Computed values

When Ge substituting for Sb in Au2In2SnSb [P-4m2] (1 in 4) is calculated with DFT (r2SCAN), the substitution energy is 0.19 eV.
We ran MS-B86bl on Cl incorporated on the O sublattice (6-fold site) in tetragonal K3NO3 [I4cm] (1 in 12) and found that its substitution energy is -1.38 eV.
We ran SevenNet-0 (machine-learned potential) on Ge substituting for Al (next to 6 Al, 1 Co, 1 Cu and 3 Rh) in RhCoCu2Al6 [P3m1] (1 in 18) and found that its substitution energy is 0.62 eV.
When Pb incorporated on the Al sublattice (site 4 of 6) in rhombohedral GaAl3As4 [R3m] (1 in 18) is calculated with DFT (LDA) (remark: doubtful: it includes the strain energy of another functional's geometry), the substitution energy is 2.05 eV.
We ran DFT (r2SCAN) on Al substituting for Ge (site 1 of 3) in Sc2Pt3IrGe4 [C222] (1 in 12) and found that its substitution energy is -1.19 eV.
When Bi substituting for Ta in TaSi4C5 [P3m1] (1 in 4) is calculated with DFT-PBEsol, the substitution energy is 3.99 eV.
We ran MS-B86bl on Sc substituting for Ta in Ta3Al2C [P4132] (1 in 12) and found that its substitution energy is 0.16 eV.
When Co incorporated on the Si sublattice (site 3 of 4) in tetragonal GeSi3 [P-4m2] (1 in 24) is calculated with r2SCAN+rVV10, the substitution energy is 1.85 eV.
When Cd substituting for Al (next to 3 Al, 2 Ni and 3 Pt) in PtNi3Cu2Al4 [P3m1] (1 in 16) is calculated with DFT-PBEsol, the substitution energy is 1.50 eV.
We ran PET-OMat-S (machine-learned potential) on Hf incorporated on the Ca sublattice (8-fold site) in tetragonal Ca4MgAg5 [P4/mmm] (1 in 16) and found that its substitution energy is 0.92 eV.
When Ca substituting for Sr (12-fold site) in Ba11Sr3 [C2/m] (1 in 6) is calculated with hybrid DFT (HSE06), the substitution energy is 0.05 eV.
When As incorporated on the S sublattice in tetragonal AgCuHgGeS4 [I-4] (1 in 16) is calculated with MACE-MPA-0 (machine-learned potential), the substitution energy is 0.83 eV.
We ran rVV10 on Cl incorporated on the Se sublattice (next to 2 Ta and 1 W) in triclinic TaWS3Se [P1] (1 in 4) and found that its substitution energy is -1.05 eV.
We ran SCAN on Te incorporated on the P sublattice (9-fold site) in trigonal TiIrP [P31m] (1 in 9) (remark: doubtful: it includes the strain energy of another functional's geometry) and found that its substitution energy is 2.73 eV.
We ran rev-vdW-DF2 on Br incorporated on the Se sublattice in tetragonal Sc5Se4 [I4/m] (1 in 12) (remark: doubtful: it includes the strain energy of another functional's geometry) and found that its substitution energy is 1.13 eV.
When Au incorporated on the Pd sublattice in cubic Pd3In7 [Im-3m] (1 in 12) is calculated with DFT (r2SCAN) (remark: doubtful), the substitution energy is 0.72 eV.
When Be substituting for B (5-fold site) in MgB4 [Pnma] (1 in 32) is calculated with hybrid DFT (HSE06) (remark: doubtful), the substitution energy is 1.87 eV.
When Ta substituting for Nb (site 2 of 2) in HfNb2Mo3N6 [P312] (1 in 6) is calculated with hybrid DFT (HSE06) (remark: doubtful: it includes the strain energy of another functional's geometry), the substitution energy is 0.08 eV.
We ran DFT-PBEsol on Ge substituting for Ti in TiRh3 [Pm-3m] (1 in 8) and found that its substitution energy is 1.38 eV.
When Lu incorporated on the In sublattice (6-fold site) in rhombohedral In3Se4 [R-3m] (1 in 12) is calculated with rVV10, the substitution energy is -2.54 eV.
When Sr incorporated on the K sublattice in trigonal CsK2ScP2O8 [P-3m1] (1 in 4) is calculated with DFT-PBEsol, the substitution energy is 0.80 eV.
We ran PET-OMAD-S (machine-learned potential) on Ge substituting for Al in Ca4Zn2Al [R-3m] (1 in 4) and found that its substitution energy is -0.85 eV.
We ran DFT-PBEsol on Nb incorporated on the Ti sublattice in 1T-titanium disulfide [P-3m1] (1 in 9) (remark: doubtful: it includes the strain energy of another functional's geometry) and found that its substitution energy is 0.89 eV.
We ran r2SCAN+D3(BJ) on C incorporated on the Se sublattice in 2H-tungsten diselenide (1 in 16) and found that its substitution energy is 3.11 eV.
We ran DFT-PBEsol on Ga incorporated on the Zn sublattice in tetragonal La2FeZnC [P4/mmm] (1 in 6) (remark: doubtful) and found that its substitution energy is -0.49 eV.
When Sc incorporated on the Y sublattice in trigonal YIrZn [P31m] (1 in 9) is calculated with DFT (LDA) (remark: doubtful: it includes the strain energy of another functional's geometry), the substitution energy is 0.13 eV.
We ran DFT (r2SCAN) on H incorporated on the O sublattice in cubic inverse perovskite Ca3GeO (1 in 7) and found that its substitution energy is 6.76 eV.
When Ag incorporated on the Mg sublattice in cubic MgTi3C [Pm-3m] (1 in 7) is calculated with PET-OMat-S (machine-learned potential), the substitution energy is -0.22 eV.
When Br incorporated on the S sublattice (site 5 of 5) in monoclinic Zr4S5SeTe2 [Pm] (1 in 15) is calculated with DFT (LDA) (remark: doubtful: it includes the strain energy of another functional's geometry), the substitution energy is -0.18 eV.
We ran DFT (LDA) on Sn substituting for Ga in Y2GaSi2 [P4/mbm] (1 in 6) (remark: doubtful: it includes the strain energy of another functional's geometry) and found that its substitution energy is 0.09 eV.
We ran DFT (r2SCAN) on Ga incorporated on the Si sublattice in tetragonal LaMn2BSi2 [P4/mmm] (1 in 8) and found that its substitution energy is 0.13 eV.
We ran hybrid DFT (HSE06) on Ge substituting for Sb in Sr2ZnSb2 [Ibam] (1 in 12) and found that its substitution energy is 1.79 eV.